First-principles data

Crystal & Theory & Remark & Electron barrier [eV] & Hole barrier [eV] \\
\hline
fcc Au(111)/tetragonal Ba$_2$OTe(001) & r2SCAN+rVV10 with HSE06 band edges & this method failed a lab check: a barrier's change between two metals on one substrate & 0.984 & 1.43 \\